BiPdTe (P2<sub>1</sub>3) | r2SCAN+rVV10 | DOS at the Fermi level: 0.46 per eV per atom
LaAmO<sub>4</sub> (R-3m) | DFT-r2SCAN | DOS at the Fermi level: 0.35 per eV per atom
Ba2Mg5Ga3 (Ibam) | DFT-r2SCAN | DOS at the Fermi level: 0.61 per eV per atom
SmRh<sub>2</sub>Sn<sub>4</sub> (Pnma) | DFT-r2SCAN | DOS at the Fermi level: 0.28 per eV per atom
MoNi<sub>12</sub>Sn<sub>3</sub> (P4/mmm) | DFT-r2SCAN | DOS at the Fermi level: 0.58 per eV per atom
VRhPt<sub>2</sub> (Amm2) | DFT-r2SCAN | DOS at the Fermi level: 0.78 per eV per atom
Ag<sub>5</sub>Ga<sub>4</sub> (I4/mmm) | DFT-r2SCAN | DOS at the Fermi level: 0.32 per eV per atom
YPd7Ga2 (I4/mmm) | DFT-r2SCAN | DOS at the Fermi level: 0.17 per eV per atom
Ni<sub>2</sub>ZrAl (Fm-3m) | DFT-r2SCAN | DOS at the Fermi level: 0.78 per eV per atom
CaMo<sub>2</sub>Si<sub>2</sub>C (P4/mmm) | DFT-r2SCAN | DOS at the Fermi level: 0.43 per eV per atom
Ag<sub>3</sub>Te<sub>2</sub>Se (Immm) | DFT-r2SCAN | DOS at the Fermi level: 0.54 per eV per atom
Co<sub>7</sub>Ni<sub>9</sub> (Pm-3m) | DFT-r2SCAN | DOS at the Fermi level: 1.02 per eV per atom
TaFe<sub>2</sub>Ir (P4/mmm) | DFT-r2SCAN | DOS at the Fermi level: 0.59 per eV per atom
Ti<sub>2</sub>CrIr<sub>2</sub>PdAl<sub>2</sub> (P-4m2) | DFT-r2SCAN | DOS at the Fermi level: 0.44 per eV per atom
CeY<sub>2</sub>N<sub>3</sub> (P-3m1) | DFT-r2SCAN | DOS at the Fermi level: 0.33 per eV per atom
Mo<sub>2</sub>GeB (P6<sub>3</sub>/mmc) | DFT-r2SCAN | DOS at the Fermi level: 0.43 per eV per atom